rev-vdW-DF2 gives NH2N(ads) → NH2(ads) + N(ads) on the Ru(10-11) surface a TS bond distance of the cleaving N–N bond of 1.90 angstrom, a ν‡ (magnitude of the imaginary frequency, fixed slab) of 437 cm^-1, a net atomic Bader charges summed over the adsorbate in the transition state of -0.73 e and a ΔE_ZPE‡ for the forward reaction of -0.05 eV.